compound & space group & case & method & remark & activation energy of diffusion at a fixed vacancy concentration [eV] \\
\hline
AlIr & Pm-3m & vacancy-mediated Nb diffusion, on Ir's site, paired with a vacancy of Ir & r2SCAN & this method missed its lab check; the ideal crystal is unstable in this method; an upper bound & 5.04 \\
Ni$_2$Si & Pnma & vacancy-mediated Pd diffusion, on Ni's site, paired with a vacancy of Ni, axes b < a < c & r2SCAN & this method missed its lab check & 1.28 \\
Al$_3$Ru$_2$ & I4/mmm & vacancy-mediated La diffusion, on Ru's site, paired with a vacancy of Ru & optB86b-vdW on r²SCAN geometries & the same calculation in r2SCAN missed its lab check & 2.22 \\
AlRh & Pm-3m & vacancy-mediated Cd diffusion, on Al's site, paired with a vacancy of Al & optB86b-vdW on r²SCAN geometries & the same calculation in r2SCAN missed its lab check & 2.10 \\